[DFT-r2SCAN] germanium dangling bond with three silicon neighbors near the interface between SiO2 and relaxed Si0.75Ge0.25(001), 0.5 Å into the Si0.75Ge0.25 from interface 2, total charge +1, reaction: Ge-H + H in a bond of the channel → bare Ge + H2 (remark: one path at one site in one model; may include a change elsewhere in the stack; the reactants have a lower arrangement; the same calculation in HSE06 missed its lab check): ΔE of the initial state vs. lone neutral DB, free H2 and one hole at E_VBM(Si0.75Ge0.25) = -0.26 eV